NbSSe, two-dimensional crystal, in-plane strain: +1%, biaxial by DFT-r2SCAN → N(E) within ~0.2 eV of E_F 0.951 states/eV per atom
Mn₂FePt₃ [Cmmm] by DFT (LDA) (remark: doubtful) → N(E) within ~0.2 eV of E_F 1.241 states/eV per atom, spin polarisation of the electronic states near the Fermi level 29.07 %
Au3Cu3Sn2 [Amm2], -4.5% uniaxial strain along [010] by DFT-r2SCAN → N(E) within ~0.2 eV of E_F 0.257 states/eV per atom, E_strained − E_unstrained 5.000 meV/atom, uniaxial tensile stress (negative in compression) -2.373 GPa
NbRu₂Al [Fm3̄m], P = 4.5 GPa by DFT-PBE → N(E) within ~0.2 eV of E_F 0.080 states/eV per atom
cubic BaMoO₃ by AM05 (remark: doubtful: the k-mesh, or the interpolation on it, may be too coarse) → N(E) within ~0.2 eV of E_F 0.369 states/eV per atom
TaTi₂Si₆ [C222] by DFT-r2SCAN → N(E) within ~0.2 eV of E_F 0.278 states/eV per atom
AlCu [R3̄m], (0001) biaxial strain, ε = -2% by DFT-r2SCAN → N(E) within ~0.2 eV of E_F 0.303 states/eV per atom, average Fermi velocity 8.988 10⁵ m/s
VNbO₄ [Cmmm] by DFT-r2SCAN → N(E) within ~0.2 eV of E_F 0.405 states/eV per atom, spin polarisation of the electronic states near the Fermi level 82.58 %, maximum local spin moment 1.631 μ_B
TiTaC₂ [R3̄m] by DFT-r2SCAN → N(E) within ~0.2 eV of E_F 0.277 states/eV per atom
B2 NbRu by DFT-PBEsol → N(E) within ~0.2 eV of E_F 1.540 states/eV per atom, average Fermi velocity 3.287 10⁵ m/s
AgIn [Pm] by revTPSS → N(E) within ~0.2 eV of E_F 0.307 states/eV per atom
CuGaSn [I4mm] by DFT-PBEsol → N(E) within ~0.2 eV of E_F 0.394 states/eV per atom, average Fermi velocity 11.36 10⁵ m/s
Ta₂W₂CN₃ [Imm2], +2.4% strain along [100], no Poisson relaxation by SCAN → N(E) within ~0.2 eV of E_F 0.236 states/eV per atom
Co₆ZnGeC₂ [P4/mmm], (001) biaxial strain, ε = +0.8% by DFT-PBEsol (remark: doubtful) → N(E) within ~0.2 eV of E_F 0.601 states/eV per atom
TiMo₂Si₆ [C222], [010], [001] shear strain component = +3% by DFT-PBEsol → N(E) within ~0.2 eV of E_F 0.393 states/eV per atom, E_strained − E_unstrained 5.501 meV/atom, shear component of the stress tensor 4.323 GPa
PdCu₂AuSn₂ [I4mm] by DFT-PBE → N(E) within ~0.2 eV of E_F 0.312 states/eV per atom
RuTa₄ [I4/mmm], P = 3 GPa by DFT-PBE → N(E) within ~0.2 eV of E_F 0.574 states/eV per atom
MnB₂ [P6/mmm], (112̄0) biaxial strain, ε = -1.2% by DFT-r2SCAN (remark: not the ground state) → N(E) within ~0.2 eV of E_F 0.421 states/eV per atom, average Fermi velocity 3.762 10⁵ m/s, spin polarisation of the electronic states near the Fermi level 39.25 %, maximum local spin moment 2.725 μ_B; vs experimental value: unstrained MnB2 (P6/mmm): ordered moment 2.6 μB (for Mn, 77 K)
HfZrC2 [P4/mmm], -1.5% uniaxial strain along [100] by DFT-PBEsol → N(E) within ~0.2 eV of E_F 0.141 states/eV per atom
Si2CGe [P-4m2], -1% biaxial strain in the (001) plane by DFT-r2SCAN → N(E) within ~0.2 eV of E_F 0.145 states/eV per atom, E_strained − E_unstrained 2.170 meV/atom, mean in-plane stress σ_∥ (positive = tensile) -1.940 GPa
Na [Im-3m] by PBE+D3(BJ) → N(E) within ~0.2 eV of E_F 0.438 states/eV per atom, average Fermi velocity 11.03 10⁵ m/s, G_VRH 3.34 GPa, VRH Young's modulus 8.88 GPa, elastic stiffness constant C11 9.99 GPa, elastic stiffness constant C12 8.07 GPa; vs experimental value: shear modulus 2.53 GPa, Young's modulus 6.8 GPa (bcc, 298 K), C11 7.32 GPa (single crystal, 298 K), C12 6.1 GPa (single crystal, 300 K)
C15 SrPd₂ [Fd3̄m], using the SrRh₂ cell parameters by PW91+SOC → N(E) within ~0.2 eV of E_F 0.445 states/eV per atom
CuZnAs [F4̄3m], (001) biaxial strain, ε = +1% by DFT-PBEsol → N(E) within ~0.2 eV of E_F 0.117 states/eV per atom, E_strained − E_unstrained 0.378 meV/atom, mean in-plane stress σ_∥ (positive = tensile) 0.297 GPa
GdPtBi [P4₂/mmc] by DFT-PBEsol (remark: doubtful) → N(E) within ~0.2 eV of E_F 0.841 states/eV per atom, spin polarisation of the electronic states near the Fermi level -33.92 %
NaScRu2O6 [I-42m] by DFT-r2SCAN → N(E) within ~0.2 eV of E_F 0.536 states/eV per atom
Sc₂Ta₂Al₃ [P6/mmm], (0001) biaxial strain, ε = +0.5% by DFT-r2SCAN → N(E) within ~0.2 eV of E_F 0.538 states/eV per atom
NbWS₂Te₂, two-dimensional crystal by DFT (LDA) → N(E) within ~0.2 eV of E_F 0.704 states/eV per atom
rock-salt CdTe [Fm3̄m] by r2SCAN+D4 → N(E) within ~0.2 eV of E_F 0.342 states/eV per atom, average Fermi velocity 5.013 10⁵ m/s
TaNb₂HfC₃ [R3m], using the TaNb₂VC₃ cell parameters by BLYP → N(E) within ~0.2 eV of E_F 0.370 states/eV per atom
NbP [P6̄m2] by rSCAN → N(E) within ~0.2 eV of E_F 0.237 states/eV per atom
VCoSi4 [R-3m] by RPBE → N(E) within ~0.2 eV of E_F 0.448 states/eV per atom
Hf₃VCN₃ [Amm2], [010], [001] shear strain component = +3% by DFT (LDA) → N(E) within ~0.2 eV of E_F 0.430 states/eV per atom, spin polarisation of the electronic states near the Fermi level 2.99 %, maximum local spin moment 0.171 μ_B